Relaxed structures from a DFT study of Si on C's site at the C core of the basal 30° Shockley partial in SiC (P63mc)

They can include metastable forms and reference structures, such as a clean host or a free molecule. Learned potentials proposed many of the starting structures, and made any amorphous part.

The defect in the dipole's cell (C447Si449, charge -2), relaxed in r2SCAN:
896
Lattice="19.1785 -20.1684 -0.681 18.2296 20.1684 0.7312 0 0 12.3107" pbc="T T T"
Si 20.824 -2.199 0.129
C 15.443 -0.329 0.059
Si 12.137 0.354 0.051
C 17.261 -17.957 0.194
Si 20.824 -17.33 0.199
C 20.902 -5.354 0.239
Si 19.109 -4.728 0.225
C 13.764 -2.872 0.248
C 19.063 -2.834 0.153
C 24.436 -2.801 0.183
Si 15.506 -2.219 0.175
Si 26.211 -2.138 0.196
C 15.548 -15.436 0.286
C 20.877 -15.438 0.252
Si 19.108 -14.808 0.261
C 19.137 -12.912 0.291
C 24.493 -12.915 0.317
Si 15.584 -12.29 0.324
Si 20.922 -12.288 0.293
C 15.595 -10.41 0.323
C 20.931 -10.396 0.303
Si 17.37 -9.773 0.3
Si 22.714 -9.762 0.325
C 17.368 -7.882 0.281
C 22.708 -7.86 0.317
Si 15.587 -7.263 0.294
Si 20.92 -7.244 0.282
C 15.574 -5.381 0.263
Si 13.789 -4.763 0.298
Si 24.476 -4.697 0.277
C 13.804 -12.907 0.364
C 10.257 -10.398 0.427
C 26.287 -10.401 0.386
Si 12.038 -9.78 0.373
C 12.037 -7.906 0.352
Si 10.252 -7.298 0.412
Si 26.286 -7.213 0.393
C 10.249 -5.439 0.415
C 26.283 -5.3 0.358
Si 10.245 -2.511 0.401
Si 28.071 -9.77 0.453
C 28.067 -7.855 0.478
Si 8.46 -4.82 0.51
Si 29.895 -4.7 0.544
C 31.672 -5.351 0.598
C 8.443 -2.968 0.569
C 29.939 -2.802 0.604
C 3.205 -2.846 0.668
Si 4.987 -2.219 0.656
Si 31.752 -2.193 0.691
C 5.028 -0.324 0.746
C 31.877 -0.298 0.838
Si 3.298 0.314 0.775
Si 8.508 0.334 0.783
Si 35.413 0.321 0.841
Si 30.141 0.343 0.91
C 3.406 2.208 0.879
C 8.789 2.196 1.041
C 30.201 2.241 1.025
Si 7.018 2.822 0.96
Si 33.735 2.845 0.963
C 7.067 4.714 1.004
Si 5.291 5.351 0.969
Si 7.111 7.859 1.044
Si 28.48 2.971 1.142
Si 10.7 5.296 1.13
Si 32.015 5.373 1.069
C 10.691 7.217 1.127
C 28.49 4.825 1.163
Si 26.71 5.419 1.24
C 26.708 7.294 1.232
Si 12.474 7.852 1.208
Si 28.487 7.902 1.172
C 12.466 9.756 1.217
Si 24.927 10.397 1.229
C 24.927 12.274 1.226
Si 12.473 12.922 1.249
C 25.003 2.251 1.314
C 12.512 4.715 1.262
C 23.185 4.752 1.321
Si 16.079 5.349 1.327
Si 21.406 5.373 1.341
C 16.055 7.249 1.284
C 21.385 7.264 1.309
Si 17.829 7.876 1.304
Si 23.154 7.896 1.285
C 17.819 9.766 1.293
C 23.149 9.774 1.267
Si 14.249 10.389 1.263
Si 19.598 10.4 1.294
C 14.253 12.292 1.283
C 19.603 12.292 1.302
Si 17.828 12.915 1.31
Si 23.159 12.909 1.272
C 17.85 14.804 1.342
C 23.169 14.788 1.304
Si 16.08 15.438 1.341
Si 21.408 15.432 1.34
Si 25.079 0.352 1.436
C 14.375 2.198 1.414
C 19.718 2.216 1.425
Si 12.553 2.823 1.356
Si 17.926 2.836 1.424
Si 23.228 2.865 1.37
C 17.871 4.727 1.357
C 16.126 17.333 1.402
Si 17.916 17.964 1.421
C 23.352 -0.298 1.525
Si 19.817 0.32 1.532
C 17.988 19.859 1.501
C 18.074 -0.32 1.573
Si 14.54 0.296 1.593
C 19.919 -17.958 1.724
Si 18.16 -17.328 1.742
C 16.402 -2.845 1.724
C 21.738 -2.823 1.691
Si 18.155 -2.209 1.68
Si 23.506 -2.182 1.687
C 12.825 -0.351 1.666
C 18.209 -15.439 1.795
Si 16.443 -14.805 1.825
Si 21.785 -14.811 1.802
C 21.813 -12.911 1.83
Si 18.249 -12.289 1.835
C 18.26 -10.402 1.839
Si 20.039 -9.767 1.838
C 14.706 -7.895 1.842
C 20.033 -7.872 1.823
Si 18.249 -7.252 1.814
C 18.231 -5.365 1.776
C 23.586 -5.335 1.818
Si 16.443 -4.737 1.786
Si 21.786 -4.718 1.772
C 27.209 -2.722 1.815
Si 12.853 -2.243 1.779
C 16.468 -12.914 1.855
Si 12.923 -12.276 1.914
Si 23.603 -12.292 1.854
C 12.93 -10.403 1.906
C 23.609 -10.393 1.871
Si 14.706 -9.776 1.865
Si 25.394 -9.761 1.916
C 25.389 -7.847 1.921
Si 12.926 -7.281 1.878
Si 23.599 -7.231 1.861
C 12.924 -5.415 1.858
Si 11.147 -4.816 1.942
Si 27.193 -4.656 1.903
C 11.142 -2.963 1.939
Si 9.365 -9.776 1.976
C 9.363 -7.906 1.964
Si 7.587 -7.284 2.031
Si 28.966 -7.226 2.035
C 7.587 -5.422 2.061
C 28.976 -5.318 2.052
Si 5.834 -4.751 2.112
Si 7.631 -2.244 2.136
Si 29.052 -2.161 2.144
Si 32.581 -4.723 2.161
C 5.848 -2.865 2.171
C 32.628 -2.826 2.229
Si 2.344 -2.207 2.222
Si 34.427 -2.202 2.268
C 7.632 -0.357 2.262
C 2.404 -0.312 2.302
Si 0.657 0.319 2.321
Si 5.929 0.297 2.305
Si 27.638 0.55 2.347
C 34.512 -0.307 2.368
Si 32.758 0.329 2.403
Si 4.325 2.829 2.439
C 29.274 -0.295 2.455
C 6.087 2.191 2.458
C 32.84 2.218 2.497
C 4.38 4.724 2.492
Si 9.786 2.729 2.634
Si 31.09 2.86 2.566
C 9.794 4.659 2.636
C 31.123 4.748 2.615
Si 8.001 5.31 2.567
C 8.007 7.227 2.589
C 27.622 2.368 2.705
Si 29.369 5.418 2.694
C 29.376 7.292 2.703
Si 9.794 7.847 2.657
C 9.787 9.757 2.682
Si 11.57 10.391 2.747
Si 25.854 2.918 2.824
C 25.829 4.789 2.797
Si 13.398 5.337 2.808
Si 24.056 5.397 2.844
C 13.38 7.241 2.765
C 18.724 7.256 2.85
C 24.044 7.28 2.821
Si 15.156 7.867 2.812
Si 20.495 7.885 2.846
Si 25.818 7.903 2.777
C 15.146 9.762 2.808
C 20.487 9.77 2.831
C 25.815 9.773 2.76
Si 16.927 10.395 2.83
Si 22.263 10.403 2.811
C 11.57 12.301 2.773
C 16.932 12.292 2.844
C 22.267 12.289 2.815
Si 15.153 12.915 2.832
Si 20.497 12.916 2.842
C 11.636 2.17 2.868
C 22.365 2.23 2.928
Si 20.584 2.847 2.95
C 15.197 4.719 2.868
C 20.532 4.736 2.892
Si 18.748 5.361 2.888
C 15.176 14.807 2.864
C 20.514 14.801 2.875
Si 18.748 15.436 2.891
C 18.787 17.33 2.95
C 26.06 -0.248 2.989
Si 22.454 0.335 3.043
C 17.053 2.208 2.974
Si 15.247 2.824 2.951
C 15.432 -0.331 3.147
C 20.713 -0.312 3.089
Si 11.796 0.26 3.135
Si 17.166 0.31 3.097
C 19.06 -2.835 3.232
Si 20.82 -2.199 3.208
C 17.261 -17.957 3.271
Si 20.826 -17.331 3.277
C 20.879 -15.439 3.33
Si 19.108 -14.808 3.339
C 15.568 -5.377 3.341
C 20.901 -5.354 3.318
Si 19.108 -4.729 3.303
C 13.749 -2.862 3.325
C 24.454 -2.788 3.259
Si 15.494 -2.219 3.255
Si 26.239 -2.119 3.279
C 10.206 -0.484 3.267
C 15.548 -15.435 3.363
C 13.805 -12.906 3.441
C 19.137 -12.913 3.369
C 24.497 -12.922 3.394
Si 15.584 -12.288 3.402
Si 20.923 -12.289 3.371
C 15.593 -10.406 3.4
C 20.931 -10.397 3.381
Si 17.369 -9.771 3.378
Si 22.714 -9.763 3.403
C 12.035 -7.897 3.43
C 17.365 -7.88 3.358
C 22.707 -7.862 3.395
Si 15.583 -7.258 3.372
Si 20.92 -7.244 3.361
C 26.285 -5.3 3.434
Si 13.782 -4.749 3.378
Si 24.482 -4.691 3.354
C 10.257 -10.394 3.506
C 26.287 -10.402 3.464
Si 12.037 -9.773 3.451
Si 28.071 -9.77 3.531
Si 10.252 -7.282 3.491
Si 26.287 -7.213 3.469
C 10.25 -5.421 3.495
Si 10.238 -2.257 3.469
C 28.068 -7.855 3.555
Si 8.482 -4.774 3.583
Si 29.894 -4.702 3.627
C 8.478 -2.908 3.638
C 31.672 -5.351 3.676
C 3.21 -2.845 3.746
C 29.935 -2.804 3.694
Si 4.995 -2.217 3.733
Si 31.746 -2.188 3.775
C 5.039 -0.324 3.828
Si 8.671 0.234 3.8
C 31.856 -0.294 3.934
Si 3.306 0.314 3.856
Si 35.415 0.321 3.918
Si 30.101 0.351 4.006
C 3.409 2.207 3.957
Si 7.045 2.786 4.03
Si 33.735 2.846 4.04
Si 5.3 5.339 4.047
C 8.825 2.131 4.097
C 30.203 2.239 4.11
C 7.081 4.692 4.081
Si 32.016 5.374 4.147
Si 7.112 7.858 4.122
Si 28.475 2.927 4.228
C 28.486 4.801 4.244
Si 10.699 5.294 4.206
C 10.692 7.217 4.206
C 12.505 4.694 4.333
Si 26.713 5.415 4.318
C 26.71 7.292 4.309
Si 12.474 7.853 4.287
Si 28.487 7.906 4.25
C 12.465 9.757 4.296
C 23.149 9.774 4.345
Si 14.249 10.39 4.34
Si 24.927 10.399 4.308
C 24.926 12.274 4.307
Si 12.472 12.922 4.327
C 25.003 2.26 4.388
Si 12.529 2.786 4.419
Si 23.229 2.866 4.445
C 17.871 4.727 4.435
C 23.186 4.753 4.398
Si 16.079 5.348 4.405
Si 21.407 5.373 4.418
C 16.056 7.248 4.362
C 21.386 7.265 4.386
Si 17.829 7.876 4.382
Si 23.154 7.897 4.362
C 17.819 9.766 4.371
Si 19.598 10.4 4.371
C 14.253 12.292 4.361
C 19.603 12.292 4.38
Si 17.828 12.915 4.388
Si 23.16 12.911 4.351
C 17.85 14.804 4.42
C 23.171 14.791 4.383
Si 16.08 15.437 4.418
Si 21.41 15.433 4.418
Si 25.119 0.369 4.496
C 14.36 2.194 4.49
C 19.717 2.216 4.504
Si 17.924 2.835 4.502
C 16.127 17.333 4.479
Si 17.917 17.964 4.498
C 23.373 -0.29 4.584
Si 19.812 0.319 4.611
C 17.99 19.859 4.578
C 12.761 -0.344 4.72
C 18.068 -0.321 4.651
Si 14.484 0.292 4.657
C 19.92 -17.959 4.802
Si 18.16 -17.329 4.819
Si 21.788 -4.717 4.848
C 16.397 -2.846 4.8
C 21.742 -2.821 4.765
Si 18.151 -2.21 4.757
Si 23.511 -2.175 4.758
C 18.209 -15.439 4.873
Si 16.442 -14.806 4.903
Si 21.788 -14.813 4.878
C 16.468 -12.914 4.932
C 21.814 -12.913 4.908
Si 18.249 -12.289 4.913
Si 23.605 -12.295 4.931
C 18.259 -10.402 4.917
C 23.609 -10.395 4.948
Si 14.704 -9.772 4.942
Si 20.038 -9.767 4.916
C 14.701 -7.888 4.92
C 20.032 -7.872 4.901
Si 18.247 -7.251 4.891
Si 23.6 -7.231 4.937
C 12.911 -5.397 4.935
C 18.229 -5.365 4.853
C 23.587 -5.335 4.892
Si 16.439 -4.736 4.864
C 27.2 -2.732 4.896
Si 12.832 -2.226 4.863
Si 12.923 -12.274 4.99
C 12.929 -10.4 4.982
Si 25.395 -9.761 4.993
C 9.364 -7.897 5.04
C 25.39 -7.847 4.998
Si 12.92 -7.267 4.955
Si 11.132 -4.765 5.013
Si 27.19 -4.659 4.982
C 11.109 -2.91 5.011
Si 9.366 -9.77 5.053
Si 7.591 -7.269 5.103
Si 28.966 -7.227 5.113
C 7.596 -5.401 5.13
C 28.974 -5.322 5.13
Si 5.838 -4.744 5.188
Si 32.582 -4.725 5.238
C 5.857 -2.859 5.249
Si 7.643 -2.231 5.211
Si 29.022 -2.149 5.223
C 32.633 -2.829 5.304
Si 2.347 -2.207 5.3
Si 34.43 -2.202 5.345
C 7.689 -0.349 5.314
C 2.408 -0.312 5.381
C 34.52 -0.307 5.443
Si 0.659 0.318 5.4
Si 5.974 0.293 5.371
C 29.162 -0.264 5.515
Si 32.77 0.33 5.472
C 6.1 2.187 5.534
Si 4.335 2.824 5.515
C 32.844 2.219 5.574
Si 31.094 2.863 5.64
C 4.384 4.72 5.57
Si 8.003 5.303 5.643
Si 9.787 2.712 5.703
C 9.793 4.649 5.71
C 31.124 4.749 5.691
C 8.007 7.223 5.666
Si 9.794 7.845 5.735
C 27.593 2.371 5.778
Si 29.371 5.42 5.763
C 13.377 7.233 5.84
C 29.377 7.294 5.777
C 9.787 9.756 5.76
C 25.817 9.775 5.837
Si 11.569 10.391 5.825
Si 25.84 2.928 5.898
C 15.195 4.714 5.945
C 25.823 4.796 5.877
Si 13.393 5.323 5.879
Si 24.053 5.401 5.921
C 18.725 7.257 5.927
C 24.043 7.283 5.898
Si 15.154 7.865 5.889
Si 20.496 7.885 5.923
Si 25.819 7.904 5.854
C 15.145 9.76 5.885
C 20.487 9.771 5.908
Si 16.926 10.394 5.907
Si 22.263 10.404 5.889
C 11.569 12.301 5.851
C 16.931 12.291 5.922
C 22.267 12.291 5.892
Si 15.153 12.914 5.91
Si 20.496 12.917 5.92
C 15.177 14.806 5.941
C 25.953 -0.286 6.045
C 11.629 2.158 5.952
C 22.37 2.229 6.005
Si 15.239 2.817 6.023
Si 20.587 2.847 6.026
C 20.534 4.736 5.969
Si 18.75 5.361 5.965
C 20.514 14.802 5.952
Si 18.749 15.437 5.969
C 18.788 17.33 6.027
Si 22.468 0.335 6.11
Si 27.592 0.554 6.141
C 17.048 2.207 6.05
C 15.41 -0.332 6.213
C 20.725 -0.312 6.16
Si 11.786 0.25 6.24
Si 17.152 0.309 6.168
C 17.261 -17.957 6.349
C 19.064 -2.836 6.305
C 24.437 -2.801 6.338
Si 15.487 -2.219 6.329
Si 20.825 -2.2 6.283
Si 20.829 -17.333 6.354
C 15.548 -15.436 6.441
C 20.881 -15.441 6.407
Si 19.11 -14.809 6.416
C 19.138 -12.913 6.446
Si 20.924 -12.29 6.448
C 17.364 -7.88 6.436
Si 15.581 -7.258 6.449
Si 20.92 -7.244 6.437
C 15.565 -5.377 6.418
C 20.903 -5.354 6.394
Si 19.109 -4.729 6.379
Si 24.476 -4.697 6.432
C 13.743 -2.863 6.403
Si 26.211 -2.138 6.351
C 13.804 -12.906 6.518
C 24.497 -12.923 6.472
Si 15.583 -12.288 6.478
C 15.593 -10.405 6.476
C 20.932 -10.398 6.458
C 26.287 -10.403 6.542
Si 12.036 -9.772 6.528
Si 17.368 -9.771 6.455
Si 22.714 -9.763 6.479
C 12.034 -7.894 6.507
C 22.708 -7.861 6.472
Si 26.286 -7.213 6.548
C 26.283 -5.3 6.514
Si 13.779 -4.748 6.453
C 10.258 -10.395 6.581
Si 28.071 -9.771 6.608
C 28.067 -7.856 6.634
Si 10.254 -7.274 6.565
C 10.252 -5.409 6.571
Si 10.242 -2.251 6.592
C 10.237 -0.472 6.647
Si 8.484 -4.768 6.662
Si 29.895 -4.7 6.699
C 8.479 -2.904 6.723
C 31.672 -5.351 6.753
C 3.214 -2.843 6.824
C 29.939 -2.803 6.759
Si 5.001 -2.216 6.809
Si 31.751 -2.193 6.846
C 5.06 -0.324 6.898
Si 8.657 0.243 6.877
Si 3.318 0.312 6.929
C 31.876 -0.298 6.993
Si 35.412 0.321 6.996
C 3.414 2.204 7.033
Si 30.141 0.343 7.066
Si 7.042 2.79 7.106
Si 33.734 2.845 7.118
Si 5.3 5.339 7.125
C 8.816 2.139 7.174
C 30.2 2.24 7.181
C 7.079 4.694 7.159
Si 32.015 5.374 7.224
Si 7.112 7.857 7.199
Si 28.48 2.971 7.297
C 28.49 4.825 7.318
Si 10.698 5.287 7.281
C 10.691 7.212 7.283
Si 28.488 7.904 7.327
C 12.504 4.686 7.411
Si 26.71 5.42 7.395
C 16.056 7.248 7.438
C 26.709 7.295 7.387
Si 12.473 7.851 7.362
Si 23.155 7.898 7.44
C 12.465 9.756 7.372
C 17.819 9.766 7.448
C 23.15 9.775 7.422
Si 14.249 10.389 7.418
Si 19.597 10.4 7.449
Si 24.928 10.402 7.383
C 14.253 12.291 7.439
C 24.928 12.28 7.379
Si 12.472 12.922 7.405
Si 23.16 12.913 7.426
C 25.004 2.251 7.469
Si 12.526 2.776 7.494
Si 23.229 2.865 7.525
C 17.873 4.728 7.51
C 23.186 4.752 7.476
Si 16.08 5.348 7.479
Si 21.407 5.373 7.496
C 21.386 7.265 7.464
Si 17.829 7.876 7.459
C 19.602 12.292 7.457
Si 17.828 12.915 7.466
C 17.849 14.804 7.497
C 23.173 14.793 7.458
Si 16.08 15.438 7.496
Si 21.412 15.434 7.495
Si 25.079 0.352 7.591
C 14.36 2.188 7.57
C 19.72 2.216 7.578
Si 17.927 2.836 7.574
C 16.125 17.333 7.558
Si 17.916 17.964 7.576
C 18.08 -0.322 7.713
C 23.353 -0.298 7.679
Si 14.498 0.286 7.739
Si 19.82 0.32 7.68
C 17.987 19.859 7.656
C 21.739 -2.824 7.845
Si 18.156 -2.21 7.829
Si 23.506 -2.182 7.841
C 12.772 -0.361 7.818
C 19.92 -17.958 7.878
Si 18.161 -17.329 7.896
C 18.209 -15.439 7.95
C 18.231 -5.367 7.929
Si 16.443 -4.739 7.937
Si 21.786 -4.719 7.927
C 16.404 -2.849 7.87
Si 12.847 -2.239 7.949
Si 16.443 -14.805 7.979
Si 21.787 -14.813 7.956
C 16.469 -12.914 8.008
C 21.814 -12.913 7.986
Si 18.25 -12.29 7.989
Si 23.605 -12.294 8.008
C 18.26 -10.402 7.993
C 23.609 -10.395 8.025
Si 14.705 -9.774 8.019
Si 20.039 -9.768 7.993
C 14.702 -7.891 7.998
C 20.033 -7.872 7.978
Si 12.921 -7.273 8.033
Si 18.249 -7.252 7.968
Si 23.599 -7.231 8.016
C 12.914 -5.404 8.014
C 23.586 -5.335 7.973
C 27.209 -2.722 7.971
Si 12.923 -12.276 8.067
C 12.929 -10.402 8.058
Si 9.365 -9.774 8.127
Si 25.394 -9.762 8.071
C 9.362 -7.904 8.111
C 25.389 -7.848 8.076
Si 11.135 -4.783 8.098
Si 27.193 -4.656 8.059
C 11.116 -2.92 8.115
Si 7.59 -7.273 8.178
Si 28.966 -7.226 8.19
C 7.594 -5.404 8.206
C 28.976 -5.319 8.207
Si 5.836 -4.747 8.266
Si 32.58 -4.723 8.316
C 5.855 -2.86 8.331
Si 7.64 -2.243 8.289
Si 29.052 -2.161 8.299
C 32.628 -2.826 8.384
Si 2.345 -2.207 8.374
Si 34.427 -2.202 8.423
C 7.688 -0.354 8.393
C 2.406 -0.312 8.45
C 34.511 -0.307 8.523
Si 0.658 0.319 8.473
Si 5.963 0.292 8.453
Si 27.637 0.55 8.502
C 29.274 -0.295 8.61
Si 32.757 0.329 8.558
C 6.098 2.186 8.612
Si 4.332 2.824 8.593
C 4.384 4.72 8.648
C 32.84 2.218 8.652
Si 31.09 2.86 8.722
Si 8.001 5.304 8.721
C 8.007 7.223 8.744
Si 9.778 2.718 8.777
C 9.792 4.648 8.79
C 31.123 4.748 8.769
Si 29.369 5.418 8.849
Si 9.794 7.844 8.812
C 9.787 9.755 8.837
C 27.622 2.368 8.86
Si 13.398 5.331 8.948
C 13.379 7.236 8.914
C 29.376 7.292 8.858
Si 25.818 7.903 8.932
C 25.816 9.773 8.913
Si 11.569 10.391 8.902
C 11.57 12.301 8.929
C 11.62 2.142 9.037
Si 25.854 2.917 8.979
C 15.2 4.717 9.018
C 20.533 4.736 9.046
C 25.829 4.789 8.952
Si 18.749 5.361 9.042
Si 24.056 5.397 8.999
C 18.724 7.256 9.004
C 24.044 7.28 8.976
Si 15.156 7.866 8.965
Si 20.495 7.885 9.001
C 15.146 9.761 8.962
C 20.487 9.77 8.986
Si 16.926 10.394 8.985
Si 22.263 10.404 8.965
C 16.931 12.292 8.999
C 22.267 12.29 8.968
Si 15.153 12.914 8.987
Si 20.496 12.917 8.996
C 15.176 14.807 9.019
C 20.514 14.802 9.028
Si 18.748 15.437 9.045
C 26.059 -0.248 9.145
C 17.059 2.208 9.123
C 22.366 2.229 9.082
Si 15.252 2.822 9.092
Si 20.585 2.847 9.103
C 18.788 17.33 9.103
C 20.715 -0.312 9.24
Si 17.186 0.31 9.233
Si 22.455 0.335 9.197
C 15.468 -0.336 9.266
Si 11.803 0.241 9.331
C 17.261 -17.957 9.425
Si 20.825 -17.331 9.431
C 19.062 -2.835 9.384
C 24.453 -2.788 9.414
Si 15.509 -2.223 9.4
Si 20.821 -2.199 9.362
Si 26.239 -2.119 9.435
C 15.548 -15.435 9.518
C 20.878 -15.439 9.484
Si 19.108 -14.808 9.494
C 19.137 -12.913 9.524
Si 20.923 -12.289 9.525
C 20.931 -10.397 9.535
Si 17.37 -9.773 9.533
C 17.368 -7.883 9.513
C 22.707 -7.862 9.55
Si 15.587 -7.263 9.526
Si 20.92 -7.244 9.515
C 15.575 -5.383 9.494
C 20.902 -5.354 9.473
Si 13.791 -4.763 9.529
Si 19.109 -4.729 9.457
Si 24.482 -4.691 9.509
C 13.769 -2.878 9.475
C 13.805 -12.907 9.595
C 24.497 -12.921 9.55
Si 15.584 -12.29 9.555
C 15.594 -10.409 9.553
C 26.288 -10.402 9.619
Si 12.038 -9.778 9.604
Si 22.714 -9.763 9.557
C 12.036 -7.904 9.584
Si 10.25 -7.298 9.638
Si 26.287 -7.213 9.624
C 10.245 -5.443 9.641
C 26.285 -5.3 9.59
C 10.257 -10.396 9.658
Si 28.071 -9.77 9.685
C 28.068 -7.855 9.71
Si 8.479 -4.79 9.742
Si 10.247 -2.338 9.698
C 31.672 -5.351 9.831
Si 29.894 -4.701 9.782
C 8.474 -2.918 9.807
C 29.935 -2.805 9.849
C 3.207 -2.845 9.9
Si 4.989 -2.217 9.886
Si 31.746 -2.188 9.931
C 10.222 -0.506 10.033
C 5.034 -0.323 9.967
Si 3.301 0.314 10.002
Si 8.563 0.252 9.953
C 31.856 -0.294 10.089
Si 35.415 0.321 10.072
C 3.408 2.207 10.11
Si 30.101 0.351 10.161
Si 7.03 2.797 10.189
Si 33.735 2.846 10.194
C 7.078 4.696 10.238
Si 5.297 5.341 10.204
C 8.808 2.13 10.251
C 30.203 2.239 10.265
Si 32.016 5.374 10.301
Si 7.112 7.858 10.277
Si 28.475 2.927 10.384
C 28.486 4.801 10.399
Si 10.7 5.29 10.358
C 10.692 7.213 10.36
Si 12.474 7.851 10.438
Si 28.487 7.905 10.404
C 12.465 9.755 10.45
C 25.003 2.26 10.544
C 12.513 4.702 10.477
Si 26.712 5.414 10.473
C 16.056 7.248 10.516
C 21.385 7.264 10.542
C 26.709 7.291 10.464
Si 17.829 7.876 10.537
Si 23.154 7.897 10.517
C 17.819 9.766 10.526
C 23.149 9.774 10.499
Si 14.249 10.389 10.495
Si 19.598 10.4 10.526
Si 24.927 10.398 10.459
C 14.253 12.291 10.516
C 19.603 12.292 10.535
C 24.926 12.274 10.454
Si 12.472 12.921 10.482
Si 17.828 12.915 10.543
Si 23.159 12.91 10.503
C 23.169 14.789 10.534
C 14.382 2.193 10.636
Si 12.556 2.805 10.56
Si 23.229 2.865 10.6
C 17.872 4.728 10.589
C 23.185 4.753 10.553
Si 16.08 5.349 10.557
Si 21.406 5.373 10.573
C 17.85 14.804 10.575
Si 16.08 15.437 10.573
Si 21.408 15.433 10.572
C 16.126 17.333 10.634
C 23.371 -0.289 10.74
Si 25.118 0.369 10.652
C 19.72 2.216 10.658
Si 17.928 2.836 10.654
Si 17.917 17.964 10.652
C 17.989 19.859 10.73
C 12.9 -0.364 10.819
C 18.077 -0.32 10.801
Si 14.581 0.292 10.773
Si 19.818 0.32 10.764
C 21.741 -2.821 10.92
Si 18.157 -2.209 10.91
Si 23.51 -2.175 10.914
C 19.918 -17.958 10.956
Si 18.159 -17.329 10.974
C 18.208 -15.439 11.028
Si 21.784 -14.81 11.033
Si 18.25 -7.253 11.046
C 18.232 -5.366 11.008
C 23.587 -5.335 11.047
Si 16.445 -4.739 11.017
Si 21.787 -4.717 11.004
C 16.406 -2.847 10.953
Si 12.879 -2.262 11.013
Si 16.442 -14.806 11.057
C 16.468 -12.914 11.087
C 21.812 -12.911 11.063
Si 12.924 -12.277 11.145
Si 18.249 -12.29 11.067
Si 23.603 -12.291 11.086
C 12.931 -10.404 11.137
C 18.26 -10.403 11.071
C 23.609 -10.393 11.103
Si 14.709 -9.781 11.097
Si 20.039 -9.768 11.071
Si 25.394 -9.761 11.148
C 14.712 -7.902 11.075
C 20.034 -7.872 11.056
Si 12.934 -7.295 11.111
Si 23.599 -7.231 11.092
C 12.939 -5.438 11.09
Si 27.19 -4.659 11.137
C 11.174 -3.04 11.143
C 27.2 -2.732 11.052
Si 9.365 -9.778 11.207
C 9.362 -7.908 11.193
C 25.39 -7.847 11.153
Si 11.161 -4.86 11.154
Si 7.587 -7.285 11.255
Si 28.966 -7.227 11.268
C 7.585 -5.421 11.28
C 28.974 -5.322 11.285
Si 5.828 -4.755 11.343
Si 32.582 -4.725 11.393
C 5.837 -2.87 11.405
Si 7.612 -2.256 11.377
Si 29.022 -2.149 11.378
C 32.634 -2.829 11.459
Si 2.343 -2.208 11.453
Si 34.43 -2.202 11.5
C 7.608 -0.358 11.467
C 2.403 -0.312 11.53
Si 5.917 0.299 11.531
C 34.52 -0.307 11.598
Si 0.656 0.319 11.552
Si 32.77 0.33 11.627
C 29.162 -0.264 11.671
C 6.086 2.194 11.692
C 32.844 2.22 11.729
Si 4.323 2.831 11.671
C 4.378 4.725 11.726
Si 31.094 2.863 11.796
C 31.125 4.749 11.846
Si 8.002 5.307 11.8
C 8.008 7.225 11.822
C 27.593 2.371 11.933
Si 9.793 2.712 11.869
C 9.798 4.647 11.867
Si 29.371 5.42 11.918
C 29.377 7.293 11.932
Si 9.795 7.847 11.889
C 9.787 9.757 11.914
Si 10.214 -0.457 11.963
C 25.823 4.796 12.032
Si 13.398 5.332 12.032
C 13.379 7.237 11.994
Si 15.156 7.866 12.043
Si 25.817 7.902 12.009
C 15.146 9.761 12.04
C 25.815 9.772 11.991
Si 11.57 10.391 11.98
Si 22.263 10.403 12.043
C 11.57 12.301 12.006
C 22.267 12.289 12.046
C 11.697 2.215 12.11
Si 25.84 2.928 12.054
C 15.198 4.718 12.099
C 20.533 4.736 12.124
Si 18.748 5.361 12.121
Si 24.052 5.4 12.077
C 18.724 7.256 12.082
C 24.042 7.282 12.054
Si 20.495 7.885 12.079
C 20.487 9.77 12.064
Si 16.926 10.394 12.063
C 16.932 12.291 12.077
Si 15.153 12.914 12.065
Si 20.496 12.916 12.074
C 15.177 14.806 12.097
C 20.513 14.801 12.106
Si 18.748 15.436 12.124
C 25.952 -0.286 12.201
C 17.057 2.208 12.204
C 22.369 2.229 12.161
Si 15.251 2.823 12.175
Si 20.586 2.847 12.182
C 18.786 17.33 12.182
C 20.722 -0.311 12.319
Si 17.175 0.311 12.325
Si 22.466 0.335 12.268
Si 27.592 0.554 12.297
